Calculated properties

gas-phase reaction Co(acac)3 + H2O → Co(OH)(acac)2 + Hacac, acac: acetylacetonato / transition-state theory on ωB97M(2)//ωB97M-V (remark: not checked against measurements; the saddle lies below the separated products; a ground state's spin is unsure; the products need a change of spin; the barrier from the reactants' complex may be much higher) / log10 of the pseudo-first-order rate constant in s⁻¹ at 100 Pa of co-reactant and 200 °C -10.2 / log10 of the pseudo-first-order rate constant in s⁻¹ at 100 Pa of co-reactant and 300 °C -7.9 / log10 of the pseudo-first-order rate constant in s⁻¹ at 100 Pa of co-reactant and 400 °C -6.3
amorphous phase of In-Ga-Zn-O with 3:1:2 cation stoichiometry, O atom (of those within 4 Å) whose 1s level changes most at an O vacancy (charge +2) / HSE06 ΔSCF on r²SCAN geometries (remark: not checked against measurements; a learned potential made the glass; some sites include a lasting rearrangement of the glass) / O 1s binding energy shift scatter (1σ, 21 sites) 0.42 eV
SiMe3(NHSiMe3) adsorbed on bare RuO2(110), molecular adsorption, coverage 0.85 nm⁻² / r²SCAN+rVV10 (remark: the slab's magnetism is unchecked; the slab's magnetism is probably much exaggerated) / largest Δr(C–H) upon adsorption 0.015 Å
phosphorus-doped 2H-WSe$_2$ (P63/mmc) at a doping concentration of 2.0×10²¹ cm⁻³ (6.25% of Se sites), bulk layered structure, periodically repeated neutral impurities, r2SCAN+rVV10 lattice of the pure host, spin-orbit coupling not included / TASK on r²SCAN+rVV10 geometries (remark: not checked against measurements) / energy of the conduction valley at 0.25 of the way from K to H relative to the band edge (undoped host) 0.096 eV / change on doping in the energy of the conduction valley at 0.25 of the way from K to H relative to the band edge -0.059 eV / depth of the valence valley at K below the valence band edge (undoped host) 0.222 eV / change on doping in the depth of the valence valley at K below the valence band edge 0.303 eV